Within LAK on r²SCAN geometries, a Ga atom (bonded to 4 O; 3.15 Å from the defect) at an O vacancy (charge +2; the missing O was bonded to 1 In and 2 Ga; nearest metals Ga at 2.1 Å, Ga at 2.3 Å, In at 2.4 Å, Ga at 3.1 Å and Ga at 3.2 Å) in indium gallium oxide (amorphous, 1 In per 5 Ga) (remark: such values missed their lab check; a learned potential made the glass; includes a lasting rearrangement of the glass) is found to have a ⁷¹Ga quadrupolar coupling constant C_Q of 14.0 MHz.
A Ga atom (bonded to 5 O; 2.45 Å from the defect) at interstitial H (charge +1; as a hydroxyl; nearest metals Ga at 2.3 Å, Ga at 2.5 Å, In at 2.7 Å, In at 2.8 Å and Ga at 3.3 Å) in indium gallium oxide (amorphous, 1 In per 1 Ga) was studied in HSE06 on r²SCAN geometries (remark: such values missed their lab check; a learned potential made the glass; includes a lasting rearrangement of the glass; the sign means little, as η is near 1), where its ⁷¹Ga quadrupolar coupling constant C_Q equals 18.2 MHz.